{"formula": "Co2NiSi6", "sg": "P-3m1", "case": "neutral N interstitial, 36-atom cell", "xc": "vdW-DF-cx", "density of states within about 0.4 eV of the Fermi level [states/eV per atom]": 0.224}
{"formula": "rhombohedral Ge1 O3 Ti1", "sg": "R-3", "xc": "r²SCAN+rVV10", "lattice constant a [Å]": 4.966, "density [g/cm³]": 4.054, "mean spacing of the layers [Å]": 6.463}
{"formula": "Pb4SnSe4Te", "sg": "R3m", "case": "(11-20) surface, 6.5 Å film", "xc": "PBE", "electron affinity [eV]": 3.97}
{"formula": "rhombohedral ordered In0.5Al0.5P0.5Sb0.375As0.125", "sg": "R3m", "case": "Pb dopant on an In site (PbIn) (next to 3 P and 1 Sb), 1 in every 8 substituted", "xc": "PBE", "lattice constant a [Å]": 8.589, "lattice constant c [Å]": 20.86, "mean distance from the doped site to its 4 nearest neighbours [Å]": 2.788, "change in volume per atom [%]": 1.505}
{"formula": "rhombohedral ordered Hg0.8Zn0.2Se", "sg": "R3m", "xc": "PET-OMat-S (machine-learned potential)", "formation energy [eV per atom]": -0.28}
{"formula": "trigonal scandium indium aluminum nitride (ScInAlN3)", "sg": "P-3m1", "case": "C dopant on a N site (CN) (next to 6 In), 1 in every 24 substituted", "xc": "MACE-MPA-0+D3(BJ) (machine-learned potential)", "substitution energy [eV]": 2.56}
{"formula": "monoclinic indium gallium aluminum arsenide (In3GaAl2As6)", "sg": "Pm", "xc": "PBEsol", "energy of mixing from In2AlAs3 and Ga2AlAs3 in the Pm structure [meV/atom]": 10.44}
{"formula": "Ta2NbVO10", "sg": "Pm", "case": "N substituting for O (site 2 of 10), 10% N", "xc": "r²SCAN", "net spin moment of the cell [μB]": 0.944}
{"formula": "CuAl2-type iron digermanide", "case": "(101) surface plane, film thickness 5.6 Å", "xc": "PBE", "remark": "not the ground state", "magnetic moment [μB per atom]": 0.49}
{"formula": "rock-salt LaAs", "sg": "Fm-3m", "case": "(001) surface, 15.3 Å film", "xc": "r²SCAN", "electron affinity [eV]": 3.75}
{"formula": "monoclinic intermetallic IrNi2Cu2Al5", "sg": "Cm", "xc": "PBEsol", "volume [Å³ per atom]": 13.6}
{"formula": "trigonal S1 Se1 W1", "sg": "P-3m1", "case": "two-dimensional (2D) nanosheet, 3L", "xc": "rSCAN", "remark": "doubtful", "electron affinity [eV]": 4.42}
{"formula": "monoclinic ordered Sn0.5SiGe1.5N4", "sg": "Pm", "xc": "HSEsol", "remark": "doubtful: it includes the strain energy of another functional's geometry", "energy of mixing from Si3Ge3N8 and Sn3Ge3N8 in the Pm structure [meV/atom]": 71.59}
{"formula": "alpha-zirconium monosilicide", "sg": "Pnma", "case": "(001) surface plane, film thickness 5.3 Å", "xc": "r²SCAN", "work function [eV]": 3.96}
{"formula": "orthorhombic ordered Co2Hf0.5Zr0.5SiGe", "sg": "Amm2", "xc": "MACE-MPA-0 (machine-learned potential)", "volume [Å³ per atom]": 14.1}
{"formula": "trigonal ordered Mg0.5Cd0.5S0.5Se0.5", "sg": "P3m1", "case": "neutral Cd vacancy (VCd), calculated in a cell of 36 atoms", "xc": "r²SCAN", "mean outward shift of the defect site's first shell of neighbours [Å]": -0.181, "largest shift of a host atom [Å]": 0.260}